## α-cristobalite SiO2(101) surface with 4.9 single silanol groups per nm², band of the Si-O stretch of OH bonded to Si (mixed with the motion of the slab's own bonds; 5 modes per cell) at the reacting site after the step O-SiMe3* + Si2Cl6 → O-Si(SiCl3)Cl2* + SiMe3Cl (earlier: SiMe3(NMe2) binds at O-H and loses NMe2 as HNMe2; SiCl3 = trichlorosilyl), supercell cross-section 1.6 nm²
rev-vdW-DF2 results
remark: the product may have lower forms
mean length of the bonds involved in the stretch: 1.636 Å

## β-Si3N4(0001) with 6.0 NH2 and 6.0 NH per nm², band of the symmetric N-H stretch of weakly hydrogen-bonded NH2 bonded to Hf and Si (2 modes per cell) at the reacting site after the step N-H* + N-HfCl3* → (N)2HfCl2* + HCl (earlier: HfCl4 binds at N-H and loses Cl as HCl), 1.5 nm² cell
r²SCAN+rVV10 results
remark: the product may have lower forms
mean length of the bonds involved in the stretch: 1.020 Å
Cartesian force constant of the bonded pair projected onto the bond axis: 38.9 eV/Å²
HB length (H...N): 2.25 Å

## hydroxylated m-HfO2(-111) with 2.3 terminal and 2.3 bridging OH groups per nm², band of the O-H stretch of OH bonded to Hf (one mode per cell) at the reacting site before the step O-H* + MoF6 → O-MoF5* + HF, supercell cross-section 1.3 nm²
PBEsol results
remark: other bonds also changed, which the equation doesn't show
mean length of the bonds involved in the stretch: 0.972 Å